intermediate of the gas-phase oxidative addition Rh(hfac)(CO) + HCl → RhH(hfac)Cl(CO), singlet, with both the old and the new bonds; hfac: hexafluoroacetylacetonate by ωB97X-D3(BJ) -> r_Cl–H (bond cleaved in the reaction) 1.40 Å, Cl-H MBO (bond broken on reaction) 0.70, separation of the rhodium and chlorine atoms between which the reaction forms a bond 2.39 Å, Mayer bond order for the rhodium–chlorine bond established in the course of the reaction 0.57, separation of the rhodium and hydrogen atoms between which the reaction forms a bond 1.80 Å, Mayer bond order for the rhodium–hydrogen bond established in the course of the reaction 0.31